First-principles data

BaTiO3–CaTiO3 perovskite superlattice with (111) orientation, 3 and 1 cation planes in turn, stress-free, space group P1, pseudocubic axes a ≤ b ≤ c, single domain at 0 K and fixed strain; DFT (PBEsol) (remark: the same calculation in r2SCAN+rVV10 missed its lab check; the cell is polar, so this may be a frozen ferroelectric's response); Tr(ε_static)/3 145; static permittivity ε_⊥ perpendicular to the layers 136; a-axis static dielectric constant 263; static ε_r along b 144; static k value in the c direction 26.5
polar o-phase ZrO2 (Pca2_1) doped with Mg on 3.12% of cation sites, with 1.56% of the O sites vacant for charge compensation and a further 1.56% vacant uncompensated, stress-free, one quasi-random Zr31MgO62 cell; r²SCAN+rVV10 (remark: not checked against measurements); mean static relative permittivity at constant strain 25.3; average high-frequency dielectric constant ε_∞ 5.17; static dielectric tensor component ε_11 at fixed strain, with 1 along the long axis a 21.1; clamped static relative permittivity along b 26.4; static dielectric constant along the polar c axis at fixed strain 28.4
potassium- and Nb-codoped perovskite BaTiO3 (4 K for Ba, 4 Nb for Ti, 8 f.u.), one quasi-random cell, stress-free, space group Cc, pseudocubic axes a ≤ b ≤ c, single domain at 0 K and fixed strain; DFT-LDA (remark: the same calculation in r2SCAN+rVV10 missed its lab check; the cell is polar, so this may be a frozen ferroelectric's response); Tr(ε_static)/3 114; a-axis static dielectric constant 147; static ε_r along b 96.8; static k value in the c direction 96.8
Mg-substituted rocksalt SrO (2 Mg_Sr per 16-f.u. cell), one quasi-random cell, stress-free, space group Cm, pseudocubic axes a ≤ b ≤ c, single domain at 0 K and fixed strain; r²SCAN+rVV10 with PBEsol's Born charges and ε∞ (remark: this method missed its lab check); Tr(ε_static)/3 24.0; a-axis static dielectric constant 36.7; static ε_r along b 17.7; static k value in the c direction 17.7
Pca2₁ Hf0.5Zr0.5O2 with Ca on 3.12% and Ta on 6.25% of the cation sites, stress-free, one quasi-random Zr15Hf14Ta2CaO64 cell; DFT (r2SCAN); mean static relative permittivity at constant strain 24.2; static dielectric tensor component ε_11 at fixed strain, with 1 along the long axis a 21.0; clamped static relative permittivity along b 26.6; static dielectric constant along the polar c axis at fixed strain 25.0
tetragonal P42/nmc Hf0.5Zr0.5O2 co-doped with Al on 6.25% of cation sites and F on 3.12% of anion sites, stress-free, one quasi-random Hf15Zr15Al2O62F2 cell; DFT-LDA (remark: the same calculation in r2SCAN+rVV10 missed its lab check); mean static relative permittivity at constant strain 39.1; lowest eigenvalue of the clamped static dielectric tensor 19.7; intermediate principal value of the clamped static dielectric tensor 45.9; largest principal static dielectric constant at fixed strain 51.8
HfO2 (polar orthorhombic Pca2₁) doped with Ag on 6.25% of the cation sublattice and charge-balanced by vacancies on 4.69% of O sites, stress-free, one quasi-random Hf30Ag2O61 cell; r²SCAN+rVV10; mean static relative permittivity at constant strain 22.6; static dielectric tensor component ε_11 at fixed strain, with 1 along the long axis a 19.9; clamped static relative permittivity along b 22.0; static dielectric constant along the polar c axis at fixed strain 25.8
perovskite BaZrO3 with 2 Ga for Zr and 1 O vacancy in 8 formula units, lowest arrangement found, stress-free, space group Amm2, pseudocubic axes a ≤ b ≤ c, single domain at 0 K and fixed strain; DFT (PBEsol) (remark: the same calculation in r2SCAN+rVV10 missed its lab check); Tr(ε_static)/3 42.6; a-axis static dielectric constant 38.3; static ε_r along b 38.3; static k value in the c direction 51.2
monoclinic (P21/c) Hf0.25Zr0.75O2 with Mg on 3.12% of the cation sites and compensating vacancies on 1.56% of the O sites, stress-free, one quasi-random Zr24Hf7MgO63 cell; DFT (r2SCAN); mean static relative permittivity at constant strain 19.2; lowest eigenvalue of the clamped static dielectric tensor 16.0; intermediate principal value of the clamped static dielectric tensor 20.1; largest principal static dielectric constant at fixed strain 21.6
Pca2₁ ZrO2 with La on 12.5% and W on 6.25% of the cation sites, stress-free, one quasi-random Zr26La4W2O64 cell; hybrid DFT (HSE06); mean static relative permittivity at constant strain 30.8; static dielectric tensor component ε_11 at fixed strain, with 1 along the long axis a 22.8; clamped static relative permittivity along b 36.1; static dielectric constant along the polar c axis at fixed strain 33.6
a (100) superlattice of rutile TiO2 and SnO2, 7 and 1 cation planes in turn, stress-free, space group P2/m, the ideal rutile cell's axes, single domain at 0 K and fixed strain; r²SCAN+rVV10 with PBEsol's Born charges and ε∞ (remark: this method missed its lab check; the rutile cell can't hold a distortion that may lower it; functionals disagree on whether it's polar; undoped rutile TiO2 comes out much too soft); Tr(ε_static)/3 421; static permittivity ε_⊥ perpendicular to the layers 73.0; a-axis static dielectric constant 73.0; static ε_r along b 160; static k value in the c direction 1030
Pca2₁ ZrO2 with La on 12.5% and Mo on 6.25% of the cation sites, stress-free, one quasi-random Zr26La4Mo2O64 cell; DFT (r2SCAN); mean static relative permittivity at constant strain 32.0; static dielectric tensor component ε_11 at fixed strain, with 1 along the long axis a 23.4; clamped static relative permittivity along b 35.5; static dielectric constant along the polar c axis at fixed strain 37.0
polar orthorhombic (Pca21) HfO2 with S on 6.25% of the anion sites, stress-free, Hf32O60S4 cell; DFT (PBEsol); mean static relative permittivity at constant strain 25.5; static dielectric tensor component ε_11 at fixed strain, with 1 along the long axis a 22.0; clamped static relative permittivity along b 25.9; static dielectric constant along the polar c axis at fixed strain 28.6
polar orthorhombic (Pca21) ZrO2 with Y on 3.12% of the cation sites, Gd on 3.12% of the cation sites and compensating vacancies on 1.56% of the O sites, stress-free, one quasi-random Zr30YGdO63 cell; DFT (r2SCAN); mean static relative permittivity at constant strain 26.1; static dielectric tensor component ε_11 at fixed strain, with 1 along the long axis a 21.8; clamped static relative permittivity along b 27.5; static dielectric constant along the polar c axis at fixed strain 29.1
anatase TiO2 with 1 Sc for Ti and 1 interstitial Li in 16 formula units, lowest arrangement found, stress-free, space group Pmm2, the ideal anatase cell's axes a ≤ b, single domain at 0 K and fixed strain; r²SCAN+rVV10 with PBEsol's Born charges and ε∞ (remark: this method missed its lab check; the cell is polar, so this may be a frozen ferroelectric's response); Tr(ε_static)/3 62.0; a-axis static dielectric constant 84.4; static ε_r along b 75.2; static k value in the c direction 26.3
tetragonal (P42/nmc) HfO2 with La on 12.5% of the cation sites, Si on 6.25% of the cation sites and compensating vacancies on 3.12% of the O sites, stress-free, one quasi-random Hf26La4Si2O62 cell; DFT (PBEsol) (remark: the same calculation in r2SCAN+rVV10 missed its lab check; the tetragonal cell is distorted, and is tetragonal only on average); mean static relative permittivity at constant strain 26.3; lowest eigenvalue of the clamped static dielectric tensor 24.2; intermediate principal value of the clamped static dielectric tensor 26.4; largest principal static dielectric constant at fixed strain 28.4